Simulation summary

According to r²SCAN+rVV10, hexagonal NbSi₂ has a DOS within ~0.2 eV of E_F of 0.350 states/eV per atom.
According to PBEsol, TiTaNbIr (space group #216) has a DOS within ~0.2 eV of E_F of 0.740 states/eV per atom, a mean Fermi speed of 4.006 10⁵ m/s, a Hill shear modulus of 95.72 GPa, a Hill Young's modulus E_H of 251.9 GPa, an elastic modulus C11 of 375.5 GPa and an elastic modulus C12 of 153.9 GPa.
According to PBEsol, the point defect Nb_{V} in V₂GaC (space group #194) (1-in-16 replacement) has a DOS within ~0.4 eV of E_F of 0.556 states/eV per atom.
According to r2SCAN, the point defect Mg_{V}[0] in MgVRu₂ (space group #123) (calculated in a cell of 32 atoms) has a mean radial shift ⟨Δr⟩ of the defect's first neighbours (negative if inward) of 0.065 Å and a displacement d_max of the most displaced host atom of 0.068 Å.
According to PET-OMAD-S (machine-learned potential), Li₄Si₂Se₅S (space group #8) has a Hill shear modulus of 12.38 GPa, a Hill Young's modulus E_H of 32.91 GPa, a largest normal-mode wavenumber at the simulation cell's Brillouin-zone center of 470.5 1/cm, an E_mix (ref. Li₂SiS₃ and Li₂SiSe₃, both Cmc21) of 4.599 meV atom⁻¹, a Poisson's ratio from the Hill-averaged bulk and shear moduli of 0.330 and a polycrystalline longitudinal elastic wave velocity v_l of 3.892 km s⁻¹.
At the LAK level, a neutral Mg interstitial in KMg4Bi3 (space group P4/mmm) (32-atom cell, from the pure elements) (remark: doubtful: it includes the strain energy of another functional's geometry) shows a ΔE_f of 1.26 eV.
At the MS-B86bl level, Ti₇C₂N₅ (space group #166) shows a DOS within ~0.4 eV of E_F of 0.351 states/eV per atom.
According to HSE06, Sr2Pd4P3Sb (space group P-4m2) has a DOS within ~0.4 eV of E_F of 0.388 states/eV per atom.